DFT-PBEsol run on HfIrPtAu [Pmmm] finished: formation energy = -0.75 eV per atom
PET-OMat-S (machine-learned potential) run on Mo2RhNi [Pmmm] finished: formation energy = -0.08 eV per atom
DFT-PBEsol run on NaAlHfPbO6 [R3] finished: formation energy = -2.32 eV per atom
DFT-PBEsol run on Ti8Mo2NiPt [I4/mmm] finished: formation energy = -0.28 eV per atom
BEEF-vdW run on HRhS2 [Pmn21] finished: formation energy = -0.34 eV per atom
hybrid DFT (HSE06) run on MoAlB4 [Immm] finished: formation energy = -0.24 eV per atom
hybrid DFT (HSE06) run on Ag4CuAu3Sb4 [I-42m] finished: formation energy = 0.00 eV per atom
DFT (LDA) run on V3Ag [Cmmm] finished: formation energy = 0.12 eV per atom
hybrid DFT (HSE06) run on Na3Ir3Se5S [Cm] finished: formation energy = -0.78 eV per atom
DFT-PBEsol run on TaRh2Al3 [P4mm] finished: formation energy = -0.67 eV per atom
DFT (r2SCAN) run on LaPdAsF [P4/nmm] finished: formation energy = -2.19 eV per atom
r2SCAN+SOC run on Cu2Ag [P4/nmm] finished: formation energy = 0.18 eV per atom
mBEEF run on Na2Li2HfO4 [C2/m] (remark: doubtful: it includes the strain energy of another functional's geometry) finished: formation energy = -2.61 eV per atom
DFT-PBEsol run on WTa2S5Te [P3m1] (remark: doubtful: it includes the strain energy of another functional's geometry) finished: formation energy = -0.91 eV per atom
DFT-PBEsol run on CaHfV2O8 [I-4m2] finished: formation energy = -2.89 eV per atom
MS1 run on ordered Sc0.5Ga0.5N [Cm] finished: formation energy = -1.03 eV per atom
DFT (r2SCAN) run on RbCaAs [P4/nmm] finished: formation energy = -1.04 eV per atom
DFT-PBEsol run on AlIn5SbAs5 [P1] finished: formation energy = -0.06 eV per atom
WC run on CdSc2Ag [P4/mmm] finished: formation energy = -0.35 eV per atom
MS1 run on La3CSb [Pm-3m] finished: formation energy = -0.60 eV per atom
DFT (r2SCAN) run on YScCTe [P-6m2] finished: formation energy = -1.08 eV per atom
MACE-MPA-0 (machine-learned potential) run on Au5Cu4 [I4/mmm] finished: formation energy = -0.03 eV per atom
hybrid DFT (HSE06) run on ordered In0.5Al1.5O3 [Cm] finished: formation energy = -2.70 eV per atom
DFT (r2SCAN) run on YScO3 [R3c] finished: formation energy = -3.88 eV per atom
PET-OMat-S (machine-learned potential) run on NaLi2P [Fm-3m] finished: formation energy = -0.56 eV per atom
DFT-PBEsol run on HIrS2 [R3m] finished: formation energy = -0.36 eV per atom
hybrid DFT (HSE06) run on InB3N2Sb2 [P-4m2] finished: formation energy = 0.61 eV per atom
hybrid DFT (HSE06) run on Ba3CaAu [Pm-3m] (remark: doubtful: it includes the strain energy of another functional's geometry) finished: formation energy = -0.28 eV per atom
r2SCAN+SOC run on Ca4Pd4ZnHg [C2/m] (remark: doubtful: it includes the strain energy of another functional's geometry) finished: formation energy = -0.71 eV per atom
DFT (LDA) run on CsGaBr3 [P-1] (remark: doubtful: it includes the strain energy of another functional's geometry) finished: formation energy = -1.49 eV per atom
DFT-PBEsol run on W3Si5Ge [C2] finished: formation energy = -0.29 eV per atom
DFT (r2SCAN) run on BaSr2Zn [I4/mmm] finished: formation energy = -0.09 eV per atom